compound; space group; theory; remark; heat of formation [eV per atom]
orthorhombic Pb3VN3; Cmcm; PET-OMAD-S (machine-learned potential); -; 0.16
hexagonal Re3V3Pt2; P-6m2; GGA-PBEsol; -; -0.24
rhombohedral In5PSb4; R3m; PET-OMAD-S (machine-learned potential); -; -0.07
trigonal PdCuSn2; P3m1; GGA-PBEsol; -; -0.31
Ti2PdPt; Pmm2; DFT-LDA; doubtful: it includes the strain energy of another functional's geometry; -0.77
trigonal SnHf3O8; P3m1; GGA-PBEsol; -; -2.81
orthorhombic PtFeCoNi; Pmm2; GGA-PBE; doubtful: it includes the strain energy of another functional's geometry; -0.05
monoclinic Cs4K2Co2O5; C2/m; PBE+U; -; -1.39
orthorhombic MgSn2O5; Cmcm; SevenNet-l3i5 (machine-learned potential); -; -1.88
tetragonal Cu2MnTiS4; I-42m; GGA-PBE; not the ground state; -0.73
hexagonal In6SiS; P-6m2; GGA-PBEsol; -; 0.13
Na2NiF6; Fm-3m; r²SCAN; doubtful: it includes the strain energy of another functional's geometry; -2.33
triclinic ZrWO5; P1; GGA-PBEsol; doubtful: it includes the strain energy of another functional's geometry; -2.68
ScB3O6; C2; LAK; doubtful: it includes the strain energy of another functional's geometry; -2.91
rhombohedral Al2PAs; R3m; PBE+D3(BJ); doubtful: it includes the strain energy of another functional's geometry; -0.49
monoclinic NaCuI2O6; Pc; PBE+rVV10L; doubtful: it includes the strain energy of another functional's geometry; -0.70
monoclinic In2GaAlO6; Cm; DFT-LDA; doubtful: it includes the strain energy of another functional's geometry; -2.24
orthorhombic Nd3Ni2Ga9; Immm; GGA-PBE; -; -0.56
trigonal TaWCrC; P-3m1; GGA-PBE; doubtful: it includes the strain energy of another functional's geometry; 0.07
orthorhombic FeAs2O6; Pmna; PBE+U; -; -1.59
monoclinic Ge2Sb2S5; Cm; PET-OMAD-S (machine-learned potential); -; -0.25
TaGe; I-4m2; PBE+SOC; -; 0.29
trigonal Ge3BrI5; P3m1; rVV10; -; -0.74
trigonal ditantalum boride; P-3m1; MACE-MPA-0 (machine-learned potential); -; -0.38
β-pyrochlore CsOs2O6; -; WC; doubtful: it includes the strain energy of another functional's geometry; -1.33
monoclinic ZnAl2Se2Te2; C2; GGA-PBEsol; -; -0.58
AgTi3Se6; P-3m1; PBE+D3(BJ); -; -0.96
TaSi5C6; P3m1; RPBE; doubtful: it includes the strain energy of another functional's geometry; -0.10
monoclinic TiSn2PtSe8; C2/m; WC; -; -0.53
MnFe2Ta2O8; C2/c; PBE+U; -; -2.62
monoclinic MnFeB8; P2/m; GGA-PBEsol; doubtful: it includes the strain energy of another functional's geometry; -0.27
monoclinic Li4GeCO6; C2; r²SCAN; -; -1.99